Computed values

Formula, Case, Theory, Remark, a-axis high-frequency permittivity ε∞, Clamped-ion permittivity along the b axis, Electronic (ion-clamped) permittivity along c
PbTiO3 perovskite, "(111) film at +2% biaxial strain, space group Cm, pseudocubic axes a ≤ b ≤ c", DFT-PBEsol, the same calculation in PBEsol on the r2SCAN+rVV10 structure missed its lab check, 7.29, 7.29, 7.02
Ruddlesden-Popper Sr5Ti4O13 with 2 La for Sr and 2 Sc for Ti in 2 formula units, "lowest arrangement found, stress-free, space group P-1, the ideal Ruddlesden-Popper cell's axes a ≤ b", DFT-PBEsol, the same calculation in PBEsol on the r2SCAN+rVV10 structure missed its lab check, 5.45, 5.45, 5.33
perovskite BaTiO3 with 1 Bi and 1 Li both substituting for Ba per 8 formula units, "lowest arrangement found, stress-free, space group P4mm, pseudocubic axes a ≤ b ≤ c", DFT (LDA), the same calculation in PBEsol on the r2SCAN+rVV10 structure missed its lab check, 6.32, 6.32, 5.70
RP Sr4Hf3O10, "(001) film at 0% biaxial strain, space group P21/c, the ideal Ruddlesden-Popper cell's axes a ≤ b", DFT-PBEsol, the same calculation in PBEsol on the r2SCAN+rVV10 structure missed its lab check; the Ruddlesden-Popper cell can't hold tilts that may lower it, 4.28, 4.28, 4.25